DFT results

ordered Cd₀.₅Zn₀.₅S [Amm2] by r2SCAN+D3(BJ) => theoretical band gap 0.35 eV
Ba₄NiBiO₈ [Cmmm], +1.5% uniaxial strain along [001] by MACE-MPA-0 (machine-learned potential) => energy relative to the unstrained cell 1.166 meV/atom, uniaxial stress, positive in tension 1.453 GPa
FeNi₃S₄ [P-43m], +3% biaxial strain in the (001) plane, other dimensions held by LDA => density of states within about 0.2 eV of the Fermi level 0.605 states/eV per atom, spin polarisation near the Fermi level 40.46 %, largest spin moment on one atom 0.824 μB
Sc3Zn4Si2 [P-62m] by OFR2 => density of states within about 0.2 eV of the Fermi level 0.354 states/eV per atom
SnGe₂Br₆ [C2/m] by r2SCAN+rVV10 => volume 30.9 Å³ per atom
ordered In₀.₅Al₀.₅P [P-4m2], +2% uniaxial strain along [001] by PBEsol (remark: without LO-TO splitting) => highest zone-center phonon 408 cm⁻¹
MnCo₂Pd₈ [C2/m] by PBEsol => mean distance from the Pd site to its 12 nearest neighbours 2.703 Å
Na₂CaMnP₂O₈ [P-3m1] by HSE06 => largest spin moment on one atom 4.603 μB
LuNi₅ [P6/mmm] by r2SCAN => magnetic moment 0.32 μB per atom
Fe₂NiPtGe₈ [Immm] by PBEsol+DMFT => largest lasting moment of a d shell in the paramagnet 0.585 μB, largest instantaneous moment of a d shell 1.713 μB, mass enhancement of the quasiparticles 1.674
MgAgZn₂Te₄ [Ama2] by PET-OMat-S (machine-learned potential) => shear modulus (Hill average) 9.38 GPa, Young's modulus (Hill average) 26.07 GPa, Poisson's ratio (Hill average) 0.389, longitudinal speed of sound in a polycrystal 3.177 km/s, transverse speed of sound in a polycrystal 1.354 km/s, elastic Debye temperature 144.5 K
MnGeN₂ [P6₃/mmc] by MS2 => magnetic moment 0.68 μB per atom
Sr₄Au₃Sb [I4/mmm], +1% biaxial strain in the (001) plane by r2SCAN => strain normal to the (001) plane -0.749 %
TiPt [R-3m] by SevenNet-l3i5 (machine-learned potential) => energy relative to the Pmma structure 292.2 meV/atom
Mn₂NiSi [I4/mmm] by LDA => lowest optical phonon at the zone centre (negative if imaginary) 113.3 cm⁻¹
Pt₂Pd₃Si₄ [P3m1] by HISS => volume 15.7 Å³ per atom